Task: estimate the DFT (r2SCAN) result for an O atom (bonded to 2 Ga and 1 Zn; 2.47 Å from the defect) at interstitial H (charge -1; as H on metal; nearest metals Ga at 1.6 Å, Zn at 2.1 Å, Ga at 2.3 Å, Ga at 2.9 Å and Ga at 3.1 Å) in amorphous GaZnO_x (Ga/Zn = 2/1) (remark: such values missed their lab check; a learned potential made the glass; usually not the lowest form at this charge; includes a lasting rearrangement of the glass).
Answer: oxygen-17 quadrupolar coupling C_Q 5.42 MHz and asymmetry η_Q of the quadrupole coupling tensor 0.12

Task: estimate the DFT (r2SCAN) result for polar orthorhombic (Pca21) Hf0.5Zr0.5O2 with La on 6.25% of the cation sites, compensating vacancies on 1.56% of the O sites and uncompensated vacancies on 1.56% of the O sites (stress-free, one quasi-random Hf15Zr15La2O62 cell, uniform polarization reversal with the polar and spacer layers swapping roles) (remark: the same calculation in r2SCAN+rVV10 missed its lab check; real films switch at far lower fields).
Answer: E_c (intrinsic, max. path slope, forward) 9.4 MV/cm and homogeneous-switching coercive field from the path's steepest slope, backward 6.1 MV/cm